First-principles data

Al2Si2S5O (space group Cm) by BEEF-vdW -> mixing energy relative to AlSiO$_3$ and AlSiS$_3$ in the P$\bar{3}$1m structure 66.75 meV per atom